Computed values

r2SCAN gives cubic Zn6PdNiBa2 (Fm-3m) a states at the Fermi level per eV per atom of its element (Ba 5d) of 0.86, a states at the Fermi level per eV per atom of its element (Ni 3d) of 0.30, a states at the Fermi level per eV per atom of its element (Pd 4d) of 0.12 and a states at the Fermi level per eV per atom of its element (Zn 3d) of 0.004.